{"compound": "TlNiVBr6", "space_group": "C2", "method": "HSE06", "calculated band gap [eV]": 2.15}
{"compound": "BiRh2Te2", "space_group": "P63/mmc", "method": "HSE06", "calculated band gap [eV]": 0.00}
{"compound": "Ti2TaSi2", "space_group": "P4/mbm", "method": "r²SCAN", "calculated band gap [eV]": 0.00}
{"compound": "Sc6SiTe3Se2", "space_group": "C2/m", "method": "HSE06", "calculated band gap [eV]": 0.00}
{"compound": "C12H10ClNO2Ru", "space_group": "P-1", "method": "HSE06", "calculated band gap [eV]": 3.49}
{"compound": "Sc3Ni8Pt", "space_group": "R3m", "method": "r²SCAN", "calculated band gap [eV]": 0.00}
{"compound": "Tl3MnIn3Cl8", "space_group": "R-3m", "method": "HSE06", "calculated band gap [eV]": 2.57}
{"compound": "TaNbCAs", "space_group": "P63mc", "method": "r²SCAN", "calculated band gap [eV]": 0.00}